- trigonal Zr3NaAsS4 in P3m1, no. 156: r2SCAN+rVV10 photon-energy span of the hyperbolic band 0.37 eV, CIELAB chroma 15, L* value 52, a* -2, CIELAB b* -15, plasma energy (minimum over polarisation directions) 0.21 eV
- YNi2Ge2 in I4/mmm: r²SCAN photon-energy span of the hyperbolic band 0.00 eV, CIELAB chroma 1, L* value 69, a* 0.00, CIELAB b* -1, plasma energy (minimum over polarisation directions) 4.50 eV